formula & symmetry & case & functional & remark & result & measured \\
\hline
L12 Pd3Sn & Pm-3m & Ag substituting for Pd, 1 in 24 & r²SCAN & - & unit cell dimension a 4.008 Å; average bond length at the dopant site (12 nearest neighbors) 2.852 Å; ΔV/V (per-atom volumes) 0.424 % & - \\
Ga₅InP₆ & Pm & neutral vacant Ga site (site 2 of 5), supercell of 24 atoms & vdW-DF-C09 & - & computed largest E_g near the Fermi energy 1.019 eV; computed E_LUMO − E_HOMO 0.000 eV & - \\
Zn₂HgSe₃ & P3m1 & Zn-site In (site 4 of 4), 1 of 12 replaced & r2SCAN+rVV10 & - & computed E_LUMO − E_HOMO 0.000 eV & - \\
Y2GaTe & Cmcm & (001) surface, 4.1 Å film & HSE & - & WF 2.83 eV & - \\
Al₂PdPt₂MnTi₂ & P-4m2 & neutral vacant Al site, 32 atoms per supercell, pure elements as reference & GGA-PBEsol & - & formation energy 2.76 eV & - \\
CrMo₄W₄(010) surface & Fmmm & d_slab = 18.7 Å & vdW-DF-C09 & - & WF 4.04 eV & - \\
Al₃Ga₂As₄Sb & Imm2 & neutral interstitial F atom, 30 atoms per supercell, pure elements as reference & r²SCAN & - & formation energy -3.01 eV & - \\
TaHfCN & P3m1 & C-site O, 1 of 9 replaced & r2SCAN+rVV10 & - & electronic DOS in a window of about ±0.4 eV centered on the Fermi energy 0.245 states/eV per atom & - \\
AgBaTeF & P4/nmm & Ag-site Mn, 1 of 8 replaced & r²SCAN & - & net spin magnetization integrated over the cell 4.074 Bohr magnetons; largest on-site spin moment 4.042 Bohr magnetons & - \\
Ni₄Ti₃As₄ & I-42m & - & HISS & - & computed largest E_g near the Fermi energy 1.112 eV; computed E_LUMO − E_HOMO 1.112 eV & - \\
α-As & - & free-standing 2D crystal, 2L & rVV10 & - & computed band-gap energy 0.51 eV & bulk As (amorphous): band gap 1.18 eV (300 K) \\
Ir₂TaTi & P4/mmm & neutral Ir-on-Ti antisite defect, supercell of 32 atoms & LDA & - & electronic DOS in a window of about ±0.4 eV centered on the Fermi energy 0.590 states/eV per atom & - \\
AlCoSi & P2₁/m & Co-site Pd, 1 of 12 replaced & SOGGA11 & doubtful: it includes the strain energy of another functional's geometry & substitution energy E_sub 0.23 eV & - \\
rock-salt ZnO & - & Zn-site Ru, 1 of 27 replaced & GGA-PBEsol & - & substitution energy E_sub 3.26 eV & - \\
SnHgEuS₄ & Ama2 & neutral vacant Eu site, supercell of 28 atoms & GGA-PBEsol & - & average outward movement of the atoms coordinating the defect site 0.103 Å; maximum host-atom displacement 0.814 Å & - \\
AlGa₂InS₆ & C2/c & neutral In-on-Al antisite defect, 40 atoms per supercell, pure elements as reference & r2SCAN+D3(BJ)-ATM & - & formation energy 1.15 eV & - \\